Formula; Symmetry; Case; Method; Remark; a_iso(⁹¹Zr) [MHz]
monoclinic zirconia; P21/c, monoclinic; N–H defect pair (N_O–H_i), charge -1, spin 1/2, on the O site with 3 Zr at a mean 2.09 Å, about C1 symmetry, nucleus: Zr with 7 O at 2.09 to 2.27 Å, 3.3 Å from the atom with the most spin; PBEsol on HSE06 geometries; "hardly checked against measurements for such a metal; this charge is never the stable one; much of the isotropic part may be the PAW potential's error; the isotropic part is numerically unsure by about 3 MHz; the orbital term is left out, and may be large; the isotropic part lacks core polarization"; 22.3